free-standing (100) slab of polar orthorhombic (Pca21) Hf₀.₅Zr₀.₅O₂ with 6 cation layers, polar axis c, Hf and Zr in alternating planes, 1×2 cell, bare, doped with 2 Sm for Hf and 1 O vacancy per 51 Å² cell, dopants in the outermost cation layer at the face with the lower vacuum level before doping / one-shot HSE06 on r2SCAN+rVV10 orbitals and geometries (remark: not checked against measurements; the doped film is only metastable) / Sm incorporation energy from bixbyite Sm₂O₃ with monoclinic HfO₂ formed 0.052 eV per Sm